| compound | symmetry | case | method | remark | result |
|---|---|---|---|---|---|
| orthorhombic NbRb3Se2Te2 | Fmm2 | - | hybrid DFT (HSE06) | - | volume 41.2 Å³ per atom |
| trigonal ordered Cd0.5Hg0.5S0.5Te0.5 | P3m1 | - | DFT-PBEsol | - | shear modulus (Hill average) 13.82 GPa; Young's modulus (Hill average) 37.85 GPa; elastic constant C11 67.84 GPa; elastic constant C12 40.74 GPa; elastic constant C13 34.36 GPa; elastic constant C33 80.05 GPa |
| tetragonal Cu2MnNi5 | I4/mmm | at 12 gigapascals | DFT-PBEsol | - | change in volume -5.463 % |
| orthorhombic SnTi2W | Cmcm | - | DFT-PBEsol | - | density of states within about 0.2 eV of the Fermi level 0.410 states/eV per atom |
| tetragonal GaNi3 | I4/mmm | - | DFT (LDA) | - | mean Fermi velocity 1.858 10⁵ m/s |
| Hf2Fe2Ir2InGa | P-4m2 | on the lattice of Hf2Fe2Ir2AlGa | DFT (r2SCAN) | - | reflectance at 589 nm 51.48 %; refractive index at 589 nm 4.389; extinction coefficient at 589 nm 2.672; refractive index at 193 nm 1.882; extinction coefficient at 193 nm 2.339 |
| tetragonal MnSi2 | P4/mmm | - | DFT (r2SCAN) | - | volume 13.0 Å³ per atom |
| HfTa3SiC2 | Cmcm | - | DFT-PBEsol | - | lowest optical phonon at the zone centre (negative if imaginary) 38.28 cm⁻¹ |
| cubic FeGa | Pm-3m | in the AgGa lattice | r2SCAN+SOC | - | density of states within about 0.2 eV of the Fermi level 1.005 states/eV per atom; largest spin moment on one atom 3.160 μB; largest orbital moment on one atom, in size 0.099 μB |
| YSc3AlN5 | Imm2 | - | evGW0@PBEsol | - | calculated band gap 1.21 eV |
| monoclinic BiBr6Cr | C2 | - | LDA (VWN) | - | hole mass (harmonic mean over directions) 2.517 m_e; largest spin moment on one atom 2.800 μB |
| orthorhombic As3Fe2Ti2Zr2 | Ima2 | - | hybrid DFT (HSE06) | - | density of states within about 0.4 eV of the Fermi level 0.344 states/eV per atom |
| tetragonal In5LiS4Se4 | P-42m | +1% [110] uniaxial strain | DFT (r2SCAN) | - | energy relative to the unstrained cell 0.448 meV/atom; uniaxial stress, positive in tension 0.592 GPa |
| trigonal Cd3Se5TeZn3 | P3m1 | (0001)-plane biaxial strain: +0.8% | DFT-PBEsol | - | volume 26.4 Å³ per atom |
| AuAgCu2In | R3m | - | DFT (r2SCAN) | - | volume 16.5 Å³ per atom |
| orthorhombic AgKO2 | Pmmm | (001)-plane biaxial strain: -2% | DFT-PBEsol | - | volume 15.1 Å³ per atom |
| tetragonal La6Se2Sn3 | I4/mmm | - | DFT-PBEsol | - | density of states within about 0.4 eV of the Fermi level 0.690 states/eV per atom |
| MgTiCdGa | Pmmm | - | PET-OMat-S (machine-learned potential) | - | bulk modulus 77 GPa |
| monoclinic C3H2F6O4S2 | P2_1 | at 2 gigapascals | HSE06+D3 | - | calculated smallest direct gap 7.189 eV |
| tetragonal CuGaNiPt | P4/nmm | - | DFT-PBEsol | - | density of states within about 0.2 eV of the Fermi level 0.415 states/eV per atom |
| tetragonal C6GeSi5 | P-4m2 | in the SnSi5C6 lattice | DFT-PBEsol | - | calculated band gap 1.27 eV |
| cubic Li2O6RuSc | Fm-3m | - | DFT-PBEsol | - | energy of formation -1.72 eV per atom |
| FeSeO | P21/c | +1.2% biaxial strain in the (100) plane | DFT (r2SCAN) | - | energy relative to the unstrained cell 3.809 meV/atom; mean in-plane stress, positive in tension 4.293 GPa |
| orthorhombic MoO4P | Cmcm | at 15 gigapascals | PBEsol+SOC | not the ground state | net moment 0.50 μB per atom |
| Li5Ge | R32 | - | WC | - | density of states within about 0.2 eV of the Fermi level 0.341 states/eV per atom |
| monoclinic Al4Mg3Pt2 | C2/m | - | DFT (r2SCAN) | - | volume 16.9 Å³ per atom |
| rhombohedral Co9TiVW | R3m | (11-20)-plane biaxial strain: -1.2% | DFT (r2SCAN) | - | lattice constant a 4.968 Å; lattice constant c 18.00 Å; density 10.42 g/cm³; mean distance to the nearest neighbour 2.420 Å; shortest distance from W to its first shell of neighbours 2.478 Å; longest distance from W to its first shell of neighbours 2.524 Å |
| tetragonal Al4NbRu5 | P4/mmm | at 6 gigapascals | DFT (r2SCAN) | - | lattice constant a 3.019 Å; lattice constant c 14.82 Å; density 8.682 g/cm³; mean distance to the nearest neighbour 2.584 Å; shortest distance from Al to its first shell of neighbours 2.544 Å; longest distance from Al to its first shell of neighbours 3.101 Å |
| tetragonal Ag4Al2La | I4/mmm | - | MACE-MPA-0 (machine-learned potential) | - | lowest optical phonon at the zone centre (negative if imaginary) 19.08 cm⁻¹ |
| monoclinic AgSe2Y | C2/m | +3% equibiaxial strain in (100), other strain components zero | DFT (r2SCAN) | - | mean electron mass 0.27 electron masses |
| Pd10Au2In3Bi | Pmmm | - | hybrid DFT (HSE06) | doubtful: it includes the strain energy of another functional's geometry | energy of formation -0.56 eV per atom |
| orthorhombic CsKS | Pnma | - | DD-PBE0 | - | calculated smallest direct gap 4.227 eV |